Computed values

According to N12, a neutral rubidium self-interstitial (Rbᵢ) in RbMg₄Sb₃ (R3̄m) (32-site supercell) (remark: doubtful) has a total magnetic moment per cell of 0.236 Bohr magnetons and a largest single-site spin moment (m_max) of 0.008 Bohr magnetons.
At the TASK level, a substitutional germanium impurity at the arsenic site (Ge_As) in Ag₂AlAsS₄ (P1) (1 out of 4) shows a total magnetic moment per cell of 0.994 Bohr magnetons and a largest single-site spin moment (m_max) of 0.225 Bohr magnetons.
According to SCAN+rVV10, a neutral Ag-on-Cu antisite in AgCu2BiF8 (I422) (24-atom cell) (remark: doubtful: a missing or small moment may come from starting with too little spin, or none) has a total magnetic moment per cell of 2.004 Bohr magnetons.
At the DFT (r2SCAN) level, Nb substituting for Ti in Zr3TiO8 (P-43m) (1 in 4) shows a total magnetic moment per cell of 1 Bohr magnetons.